DFT results

Task: estimate the WC result for Y5LaSb4As2 (space group No. 1) (remark: doubtful: it includes the strain energy of another functional's geometry).
Answer: E_mix (ref. LaY5Sb6 and LaY5As6, both C2/m) 23.49 meV/atom

Task: estimate the WC result for Y5LaSbAs5 (space group No. 1) (remark: doubtful: it includes the strain energy of another functional's geometry).
Answer: E_mix (ref. LaY5Sb6 and LaY5As6, both C2/m) 14.75 meV/atom